First-principles data

adsorbate-free W(110), surface W atom (bonded to H and 10 W, and to C and Si of the adsorbate; 0.1 Å above the adsorbate-free surface's top heavy atom) beside reacted SiMe2(NMe2)2 (split into C5H15N2Si (on W) and CH3 (on W)), 0.88 nm⁻² coverage by RPBE ΔSCF on r²SCAN+rVV10 geometries (remark: its lab check passed, but had no case like this; other products may be lower) → W 4f7/2 core-level binding energy relative to E_F (calibrated against one experimental peak) 31.33 eV, XPS chemical shift of W 4f7/2 from the substrate component -0.06 eV